Computed values

Crystal, System, Method, Remark, Result
OH-terminated α-Al2O3(0001) with 15.3 bridging OH nm⁻², "band of the bend of OH bonded to two Al (the lower in wavenumber of 2 such; 2 modes per cell) at the reacting site before the step O-H* + Ru(EtCp)2 → O-Ru(EtCp)* + EtCpH, cell covering 1.4 square nanometres", r²SCAN+rVV10, "such values missed their lab check in r2SCAN+rVV10; less sure, as it couples to atoms that were held", "intensity-weighted mean harmonic frequency 789 cm^-1; harmonic freq. (deuterated, H → D) 626 cm^-1"
gaseous MoOCl(OiPr), name: chloro(isopropoxo)oxomolybdenum, binary-encounter-Bethe (BEB) theory on G0W0 levels//ωB97X-D3(BJ), not checked against measurements, total ionization cross section at an incident electron energy of 70 eV 19.9 Å²; total ionization cross section at an incident electron energy of 100 eV 19.6 Å²; total ionization cross section at an incident electron energy of 200 eV 15.8 Å²; total ionization cross section at an incident electron energy of 500 eV 9.45 Å²; total ionization cross section at an incident electron energy of 1000 eV 5.76 Å²